Calculated properties

r2SCAN+rVV10 run on Si2H6 adsorbed on germanium (100)-(2×1) with one OH and one H on every dimer, the OH groups lined up on the same side of the row, molecularly adsorbed at 0.78 per nm² (remark: at best metastable, as a reacted form is lower in r2SCAN+rVV10) finished: distortion energy of the surface on adsorption = 0.07 eV, adsorbate preparation energy = 0.07 eV, interaction energy between the distorted adsorbate and distorted surface = -0.61 eV, non-local van der Waals contribution to the adsorption energy = -0.28 eV
r2SCAN+rVV10 run on octafluorocyclobutane adsorbed on hydroxylated β-Ga2O3(010), with 5.8 terminal OH and 5.8 bridging OH per nm², coverage 0.73 per nm², intact finished: distortion energy of the surface on adsorption = 0.01 eV, adsorbate preparation energy = 0.01 eV, interaction energy between the distorted adsorbate and distorted surface = -0.61 eV, non-local van der Waals contribution to the adsorption energy = -0.37 eV
r2SCAN+rVV10 run on acetic acid adsorbed on bare β-Si3N4(10-10), molecularly adsorbed at 0.76 per nm² (remark: at best metastable, as a reacted form is lower in r2SCAN+rVV10; a bond of the surface opens) finished: distortion energy of the surface on adsorption = 1.70 eV, adsorbate preparation energy = 3.75 eV, interaction energy between the distorted adsorbate and distorted surface = -8.28 eV, non-local van der Waals contribution to the adsorption energy = -0.21 eV